First-principles data

Zr$_3$HfO$_8$ (P$\bar{4}$m2, No. 115) by SevenNet-l3i5 (machine-learned potential) -> formation energy -3.4 eV per atom